DFT results

| crystal | symmetry | case | method | remark | result |
|---|---|---|---|---|---|
| BiSF | Pnma, No. 62 | - | PET-MAD-S 1.6+D3(BJ) (machine-learned potential) | - | formation energy -1.49 eV/atom |
| Ta₂MoSe₄Te₂ | P3m1, No. 156 | +1.5% isotropic strain within the (0001) plane | HSE12s+SOC | - | theoretical band gap 0.00 eV |
| In8AsP3Sb4 | C2 | - | GGA-PBEsol | - | formation energy -0.12 eV/atom |
| Hf₄Fe₃Pt | Pmmm, No. 47 | antiferromagnetic order between adjacent (100) planes | GGA-PBEsol | - | density of states within about 0.4 eV of the Fermi level 0.759 states/eV per atom; largest spin moment on one atom 0.809 μB; energy relative to the ferromagnetic start 11.71 meV per Fe atom |
| CdHg₂S₂Se | Cmc2₁, No. 36 | - | GGA-PBEsol | - | formation energy -0.31 eV/atom |
| Na₂SrSnSe₄ | I4̄2m, No. 121 | - | GGA-PBEsol | - | formation energy -1.05 eV/atom |
| BaMnOsO₆ | P312, No. 149 | moments aligned ↑↑↓ | TM | doubtful | energy relative to the parallel start -102.1 meV per Mn atom |
| H₄MnNBr₃ | P6₃, No. 173 | at the lattice parameters of H₄FeNBr₃ | r²SCAN | - | mean distance to the nearest neighbour 1.675 Å; mean distance from the Mn site to its 6 nearest neighbours 2.670 Å |
| Ti2TeSe | P-6m2 | - | r²SCAN | - | density of states within about 0.2 eV of the Fermi level 0.655 states/eV per atom; mean Fermi velocity 2.021 10⁵ m/s |
| KCd₄Bi₃ | P4/mmm, No. 123 | - | HSE | - | theoretical band gap 0.00 eV |
| Pb₂LiCuS₂F₂ | P4̄m2, No. 115 | -1.2% isotropic strain within the (001) plane | TASK | - | theoretical smallest direct gap 2.227 eV |
| Sn2ZrS4Te2 | P-3m1 | - | HSE12s | - | density of states within about 0.2 eV of the Fermi level 0.197 states/eV per atom |